Simulation summary

Crystal; Space group; System; Functional; Remark; Result
Ru(0001) with no preadsorbed species; -; "band of the bend of SiH bonded to three Ru (mixed with the antisymmetric stretch of H bonded to Ru and Si; symmetric stretch of H bonded to Ru and Si; the higher in wavenumber of 2 such; one mode per cell) at the reacting site before the step SiH3* → SiH2* + H* (earlier: SiH4 dissociates at its bond to H), lateral cell size 1.0 nm²"; r2SCAN+rVV10; "not checked against measurements; other bonds also changed, which the equation doesn't show"; integrated IR absorption intensity per cell, polarised along the surface normal 0.0 km/mol
Si-I; -; substitutional Sn dopant complexed with a substitutional Te dopant (SnSi–TeSi), most stable configuration of each charge state; DD-r2SCAN; -; "charge-state +2 relaxation volume, Fermi level pinned to the valence band edge 24.9 Å^3; ΔV_rel (q = +2, EF = EC) 19.4 Å^3; dE_f/dε_∥ ((001) biaxial strain, tension positive, charge state +2, EF = E_VBM) -194 meV/%; rate of change of the formation energy with uniaxial-stress tensile strain along [110], q = +2, Fermi energy at the valence band edge, lowest value over orientations -96 meV/%; max ∂E_form/∂ε for [110] uniaxial stress, tension positive, maximum taken over orientations, charge state q = +2, εF = VBM -86 meV/%"
tetragonal SrTiO3(001) with TiO2 termination, initially bare, after exchange of 2.5 O/nm², each for 2 Br; -; lateral cell area of 1.21 nm²; r2SCAN+rVV10; "a rebuilt layer, which a real surface needn't reach; from a provisional projection"; "arithmetic mean of the Br-Ti ICOHP over added Br atoms bonded to 2 Ti -2.42 eV; ⟨ICOBI⟩(Br–Ti), added Br, CN_Ti = 2 0.47"
reaction of AlH(CH3)2 with PH3 to form Al(CH3)2(PH2) and H2 in the gas phase; -; -; transition-state theory with Eckart tunneling on CCSD(T)//ωB97X-D3(BJ); the same calculation in ωB97M-V missed its lab check on rates; "log₁₀ of the second-order rate constant (cm³ molecule⁻¹ s⁻¹) in the infinite-pressure limit at 100 °C -23.5; log₁₀ of the second-order rate constant (cm³ molecule⁻¹ s⁻¹) in the infinite-pressure limit at 200 °C -21.5; log₁₀ of the second-order rate constant (cm³ molecule⁻¹ s⁻¹) in the infinite-pressure limit at 300 °C -20.1; log₁₀ of the second-order rate constant (cm³ molecule⁻¹ s⁻¹) in the infinite-pressure limit at 400 °C -19.0"
m-HfO2; -; Ca at the Hf position complexed with interstitial H (Ca_Hf–H_i), charge 0, spin 1/2, about C1 symmetry, nucleus: H with 1 O at 0.99 Å, 1 Ca at 2.18 Å and 1 Hf at 2.43 Å, part of the defect, 2.99 Å from the atom with the most spin; HSE06 hybrid DFT; this charge is never the stable one; "A_iso(¹H) -0.42 MHz; ¹H dipolar hyperfine coupling T (A∥ = a_iso + 2T) 2.16 MHz; Voronoi spin population of the atom 0.000 electrons"
α-Ga2O3 (R-3c) with In on 3.12% of the Ga sites (1.3×10²¹ cm⁻³); -; periodic array of neutral dopants, at the undoped r2SCAN lattice, no spin-orbit coupling; r2SCAN meta-GGA; not checked against measurements; "zone-folding-corrected conduction-band group velocity relative to the undoped band's, at the Fermi level that one electron per dopant would give 1; spectral weight of the unfolded conduction band at the level corresponding to one electron per dopant 99 %; fraction of conduction-band weight on indium at the level one electron per dopant would fill to 2.9 %; projected weight of the undoped conduction band on the atom to be replaced, at the level one electron per dopant would reach 1.6 %"
(110) MgF2 surface; -; ligand transfer F* + Ga(NMe2)3 → NMe2* + GaF(NMe2)2, which hands NMe2 to a top Mg atom (originally bonded to 5 F), lateral cell area of 1.58 nm²; r2SCAN+rVV10; not checked against measurements; "adsorption energy of the reactant in the initial state, negative when bound -2.29 eV; energy of reaction between the separated reactants and the separated products 1.76 eV; E(adsorbed products) − E(separated reactants) -0.54 eV; energy to desorb the gaseous product 2.30 eV"
hexagonal TaN; P-62m; Zr solute, Δμi ≤ 0 and vacancy E_f ≥ 0 as the only bounds on the rich limits, no limits from other compounds; RPBE on r2SCAN geometries; "the same calculation in r2SCAN missed its lab check; may not be converged with the cell's size; this route is in doubt"; "Ta-rich equilibrium activation enthalpy of diffusion via V_Ta, with its most stable site as the zero of energy 5.74 eV; Q (V_Ta mechanism, equilibrium, N-rich, from the most stable site) 3.78 eV"
monoclinic ZrO2; -; Mn at the Zr position (MnZr), charge +2, spin 1/2, about C1 symmetry, nucleus: Mn with 6 O at 1.84 to 2.00 Å, part of the defect and with the most spin; PBEsol on HSE06 geometries; "not checked against measurements; the ground state is unsure; may be spin-contaminated"; ⁵⁵Mn NQCC (eQV_zz/h) 24.6 MHz
pristine bixbyite In2O3(111); -; "etch step *InCl + HCl(g) → *InCl-Cl + H (on 1 O) (HCl splitting its H-Cl bond; once the site has reacted with 1 HCl), periodic slab with a lateral area of 1.78 nm²"; r2SCAN+rVV10; -; ZPE correction to the reactant adsorption energy 0.04 eV
bare C54-TiSi2(001); -; "C atom (bonded to 3 H and C; one of 8 alike) of intact adsorbed Ta(NtBu)(NEt2)3, coverage 0.64 per nm²"; r2SCAN ΔSCF on r2SCAN+rVV10 geometries; "not checked against measurements; the thin slab distorts; the surface is metastable, as it has a lower form; partly dissociated, with a bond stretched by over 18%; at best metastable, as a reacted form is lower; a bond of the surface opens"; initial-state part of the C 1s shift (relative to C bonded to 3 H and C in gaseous Ta(NtBu)(NEt2)3, a mean over 8 such atoms, after adding the adsorbate-free surface's work function) 0.74 eV
monoclinic GaAl7N8; Cm; Er at the Al position (ErAl), alloy with ordered site occupancy, 2a crystallographic site with 4 adjacent nitrogen atoms, 1.90 Å away on average; r2SCAN meta-GGA; -; "nearest-neighbour Er–N distance, charge state +1 2.13 Å; off-center distance of the Er dopant, charge state +1 0.16 Å"
amorphous oxide of Ga and Zn in the atomic ratio 1:2; -; "Zn atom (bonded to 4 O; 3.64 Å from the defect) at an O vacancy (charge 0; the missing O was bonded to 1 Ga and 2 Zn; nearest metals Zn at 1.3 Å, Ga at 1.6 Å, Zn at 2.2 Å, Zn at 3.4 Å and Ga at 3.4 Å)"; r2SCAN meta-GGA; "not checked against measurements; a learned potential made the glass; with the core hole its sign may differ"; "ΔEB(Zn 1s, initial state) with respect to the pristine-film Zn average -0.58 eV; Zn 1s binding energy shift in the initial-state approximation, relative to the same atom without the defect -0.32 eV"
α-cristobalite SiO2(101) with 4.9 single silanols per nm²; -; "band of the Si-O stretch of OH bonded to Si (mixed with the motion of the slab's own bonds; 4 modes per cell) at the reacting site after the step In-O-H* + HfCl4 → In-O-HfCl3* + HCl (earlier: InMe3 binds at O-H and loses Me as CH4, then H2O replaces the grafted group's Me with OH, releasing CH4 (twice)), 1.6 nm² cell"; r2SCAN+rVV10; "such values missed their lab check in r2SCAN+rVV10; the product may have lower forms"; "harmonic freq. (intensity-weighted avg.) 970 cm⁻¹; harmonic frequency ω of the deuterated analog (D for H) 961 cm⁻¹"
amorphous oxide of In and Ga in the atomic ratio 1:2; -; "O atom (bonded to 1 In and 2 Ga; 3.60 Å from the defect) at an O vacancy (charge 0; the missing O was bonded to 2 In and 2 Ga; nearest metals In at 1.8 Å, Ga at 2.1 Å, Ga at 2.1 Å, In at 2.6 Å and Ga at 3.3 Å)"; LAK on r2SCAN geometries; "such values missed their lab check; a learned potential made the glass"; oxygen-17 quadrupolar coupling C_Q 4.66 MHz
zinc-blende BAs; -; interstitial Au (Au_i); G₀W₀@r2SCAN + r2SCAN relaxation energies; "a lower state may be missing; spin-orbit coupling matters here, and is left out; less sure for a partly filled d or f shell; a charge may not be stable; not converged with the cell's size; not checked against measurements"; trap level Et − Ev (0/+1) 1.47 eV
AlI3 adsorbed on the Al/Ni-terminated (110) surface of NiAl precovered with 2.4 dmap per nm²; -; 1.64 nm² cell, dmap: 1-dimethylamino-2-propoxide; optB88-vdW//rev-vdW-DF2; "the same calculation in rev-vdW-DF2 missed its lab check on clean surfaces; it may split as it lands; the layer has a lower arrangement that the search missed"; energy of adsorption (negative = exothermic) -1.72 eV
amorphous In-Ga-Zn-O (In:Ga:Zn = 1:2:1); -; O atom (bonded to 2 In and 1 Ga at 1.84 to 2.32 Å), pristine structure from quench run 6; r2SCAN meta-GGA; "such values missed their lab check; a learned potential made the glass"; "oxygen-17 quadrupolar coupling C_Q 5.17 MHz; quadrupole asymmetry parameter η 0.30"
OH(ads) on Rh(211) with an initial EtCp coverage of 1.7 per nm²; -; simulation cell of 1.78 nm² in the surface plane; rev-vdW-DF2; -; "q_ads (Bader) -0.45 e; work function shift upon adsorption 0.04 eV; highest harmonic wavenumber of the adsorbate 3580 cm⁻¹"
bare monoclinic WO3(001); -; ordered monolayer of the phosphonic acid C11H26NO3P (R-PO(OH)2 → RPO3H* + H*, R = 11-aminoundecyl, H* on a surface anion), 1.84 molecules per nm², 1 per cell; BEEF-vdW on rev-vdW-DF2 geometries; "this kind of calculation missed its lab check; such changes were mostly too negative; protons moved, so the layer isn't quite the equation's product"; change in work function after coating, taken as the vacuum-level step with band bending neglected -1.12 eV
dissociation of adsorbed WOF4 into adsorbed WOF3 and F on H-covered, Si-terminated tetragonal WSi2(112) (7.2 H nm⁻²); -; simulation cell of 1.24 nm² in the surface plane; optB88-vdW//rev-vdW-DF2; "the same calculation in rev-vdW-DF2 missed its lab check on clean surfaces' barriers; the barrier may be too high, as the path starts above the reactants' lowest state; the layer rearranges into a higher form than its reference, and a lower one may exist"; forward barrier Ea,fwd, referenced to the adsorbed reactant 0.67 eV
H2O2/F⁻ oxidation of the Ge-H bond in the SiGe cluster model Ge(SiH3)3-H, in water; -; concerted oxidation pathway, 3 extra explicit waters, 1 mol L⁻¹ pre-associated etchant; ωB97M-V/SMD//B3LYP-D4; "this method missed its lab check; the change with temperature is unreliable; B3LYP-D4 and ωB97M-V disagree, so the saddle may be misplaced; probably too high, as this functional overestimates saddles with a long O-O bond; ωB97M-V's barriers for Ge and SiGe are far above those from measured etch rates"; "ΔG‡ at 80 °C (maximum rise in G from the reactants or any prior minimum) 164.9 kJ mol⁻¹; base-10 logarithm of the per-bond Eyring rate in s⁻¹ at 80 °C and a pre-associated etchant concentration of 1 mol L⁻¹ -11.5"
alpha-quartz GeO2; P3121; Mg hopping between interstitial positions, path: the lowest for long-range travel along one line, charge +2; DFT (PBEsol); "a rival form or path lies close; not checked against measurements"; "migration volume (positive if pressure raises the barrier) 1.9 Å^3; biaxial strain sensitivity of the activation energy for migration, (001) plane, tension positive -30 meV/%; min. dE_m/dε over orientations (uniaxial stress ∥ [100], tensile ε > 0) -29 meV/%; maximum strain derivative of the migration barrier over orientations, uniaxial stress along [100] (tensile strain positive) 28 meV/%"
cleavage of the Si–N bond in the cluster model Si(OSiH3)3–NHSiH3 of silicon oxynitride by OH⁻ and N(CH3)4⁺ in water; -; associative reaction path, 1 M etchant as a preformed complex, 3 added explicit waters; PBE0-D3(BJ)/SMD//B3LYP-D4; "this method missed its lab check; ωB97M-V's Si-N barriers are far below those from measured etch rates"; "ΔG‡ at 25 °C (maximum rise in G from the reactants or any prior minimum) 44.7 kJ mol⁻¹; base-10 logarithm of the per-bond Eyring rate in s⁻¹ at 25 °C and a pre-associated etchant concentration of 1 mol L⁻¹ 5.0"